DFT results

| formula | system | method | remark | activation energy of diffusion for the defect in the +2 charge state, 100–400 °C [eV] | log₁₀(D₀ / cm² s⁻¹) for charge state +2, 100–400 °C |
|---|---|---|---|---|---|
| an O vacancy in amorphous InGaZnO4 of low density (5.53 g/cm³) | 168-atom sample no. 4 | HSE06 (relaxed in HSE06) + transition-state theory with r2SCAN prefactors | a learned potential made the glass; not checked against measurements; corrected for the glass's own relaxation | 1.30 | -0.7 |